Calculated properties

Calculations on Al2 Fe3 Tc1 (Cmmm) with r2SCAN yield a shear modulus G of 72 GPa and an E-modulus of 187 GPa.
With r2SCAN, we obtain for CeNi2Zn (P63/mmc) a highest magnetic moment on any atom of 0.90 Bohr magnetons, a spontaneous magnetization of 0.00 T, a magnitude of the spin polarisation of the Fermi-level density of states of 0.00 % and an energy of the lowest non-ferromagnetic order relative to the ferromagnetic state of -5 meV per magnetic atom.
Calculations on Ge1 Mn1 Pa1 (C2/m) with r2SCAN yield a magnetic moment per atom of 0.00 μB/atom.
With the study of doping limits (r2SCAN+rVV10, against HSE06's band edges), we obtain for N6 O14 Pd1 (P2$_{1}$/c) an n-type doping limit below the conduction band minimum of 1.881 eV.
With r2SCAN+rVV10, we obtain for an As2 Ni1 Zr2(10$\bar{1}$2) slab (P6$_{3}$/mmc) (spin polarisation off) a surface energy γ of 1.73 J m-2.
Calculations on Ti4C3N (R-3m) with r2SCAN yield a shear modulus G of 211 GPa and an E-modulus of 502 GPa.
With r2SCAN+rVV10, we obtain for Sb3 Si3 Tb10 (P$\bar{6}$2m) an area fraction of {0001} facets in the Wulff shape of 2.8 %.
Calculations on As2 Ba1 Cu4 (R$\bar{3}$m) with r2SCAN yield a calculated density of 7.18 g/cm³, an energy relative to the most stable decomposition products of 47 meV per atom, a crystal binding energy relative to isolated atoms of 3.73 eV atom⁻¹ and a DOS(E$_{F}$) of 0.22 per eV per atom.